crystal, space group, functional, shear modulus of elasticity [GPa], tensile modulus [GPa]
ZnWN2, P63/mmc, r²SCAN, 126, 330
Mg7In4, "C2/m, monoclinic", r²SCAN, 19, 51